DFT results

Task: estimate the r2SCAN+rVV10 result for a bilayer of GaSe-type Ga2SSe (Se-Ga-Ga-S from the bottom) on PtSe2 with its upper layer shifted 5/12 of the cell's long diagonal from AbC CbbC stacking (sites lettered bottom to top, anions in capitals, strained to a common lattice, AbC AccA at 1/3) (remark: not checked against measurements).
Answer: energy relative to AbC AccA stacking 8.47 meV per unit cell, spacing of the atomic planes bounding the van der Waals gap 3.277 angstrom and electrostatic potential of the top vacuum region relative to the bottom one -43.7 mV